crystal	symmetry	system	functional	result
monoclinic Cu2HgGeTe2Se2	C2	Li_{Hg}	hybrid DFT (HSE06)	trap level Et − Ev (0/-) 0.06 eV; trap depth Ec − Et (0/-) 0.36 eV
rhombohedral RBBF (RbBe2(BO3)F2)	R-3c	neutral Vac_{B}, under boron-rich conditions	DFT (r2SCAN)	formation energy before geometry optimization 12.20 eV; Δμ_tot 1 μ_B